DFT results

ZnPd2In in Fm-3m, no. 225; HSE06; volume per atom 16 A^3/atom
Zr2CuZn6 in P6/mmm, no. 191; AM05; near-Fermi-level density of states (DOS, window half-width ≈ 0.2 eV) 0.453 states/eV per atom
Cs3RbAs4H4 in P1, no. 1, under 1 GPa; PBEsol (remark: without LO-TO splitting); highest phonon wavenumber at q = 0 (without LO–TO splitting) 1927 cm⁻¹
Cd3Se2Te in P3m1, no. 156, +3% equibiaxial strain in (0001); PBE0; wavenumber of the lowest-lying optical phonon at the Brillouin zone centre (negative if imaginary) 21.44 cm⁻¹
AuBiOTe in Cmme; MACE-MPA-0 (machine-learned potential); volume per atom 22 A^3/atom
CaZnLaAg in P4mm, no. 99; r2SCAN; near-Fermi-level density of states (DOS, window half-width ≈ 0.2 eV) 0.784 states/eV per atom; isotropically averaged Drude plasma energy 3.651 eV; ωp (basal plane) 4.119 eV; c-axis unscreened plasma energy 2.460 eV; bulk resistivity × MFP, directional mean 16.03 10⁻¹⁶ Ω m²; basal-plane ρλ 12.47 10⁻¹⁶ Ω m²
NaNb3O8 in C2/c; HSE06 (remark: without LO-TO splitting); highest phonon wavenumber at q = 0 (without LO–TO splitting) 922 cm⁻¹
SrCaHf2O6 in Imm2, no. 44; MACE-MPA-0 (machine-learned potential); volume per atom 14 A^3/atom
Ba2AuIn3 in Cm, no. 8, under 8 GPa; LDA; volume per atom 25 A^3/atom
ordered Zr0.5Ti0.5Si2 in Amm2, no. 38; PBEsol; computed bandgap energy 0.0 eV
Ca4PoTe3 in Pm-3m; r2SCAN; average electronic part of the relative permittivity 6.090; mean long-wavelength refractive index 2.468; linear birefringence (e-ray index minus o-ray index) 0.000
TiNi2 in Cmcm, no. 63, -1% uniaxial deformation along [010]; r2SCAN; lattice constant a 7.771 Å; cell parameter along the b axis 4.414 Å; unit cell dimension c 4.223 Å; density 7.577 g/cm3; mean nearest-neighbour distance 2.434 Å; distance from nickel to the closest atom in its first coordination shell 2.434 Å
ordered InP0.5As0.5 in P3m1, no. 156, (0001) biaxial strain, ε∥ = +2.4%, ε⊥ = 0; GFN1-xTB (tight binding); wavenumber of the lowest-lying optical phonon at the Brillouin zone centre (negative if imaginary) 27.85 cm⁻¹
Cd2Si2PSb3 in C2, no. 5; HSE06; volume per atom 28 A^3/atom
La2NiZn in Amm2, no. 38, +1.5% equibiaxial strain in (001); r2SCAN; volume per atom 26 A^3/atom
BaTiS3 in R-3c, no. 167; MS1 (remark: doubtful); electron effective mass 0.31 m_e
Tl2PtCl6 in Fm-3m, no. 225; PBEsol; computed bandgap energy 1.5 eV
Cs4Mg2Cd2As3P in Fmm2; r2SCAN; enthalpy of formation -0.7 eV atom⁻¹
MgPb2Sn2Se5 in R3m, no. 160, keeping the MgCd2Sn2Se5 lattice; r2SCAN; mean nearest-neighbour distance 2.864 Å; ⟨dNN⟩ (Pb site, 6-fold coordination) 2.972 Å
ScRhTe in F-43m; LDA; volume per atom 20 A^3/atom
ordered Sr0.5Ca0.5O in R-3m, no. 166; vdW-DF-C09; volume per atom 15 A^3/atom
NiCuAg2 in C2/m, no. 12; r2SCAN; net magnetic moment μ 0.1 Bohr magnetons per atom
Zr2PtPdSi2 in P-6m2; HSE06; computed bandgap energy 0.0 eV
SrHSI in P63mc, no. 186, keeping the SrHSBr lattice; MN15; computed direct band gap 5.923 eV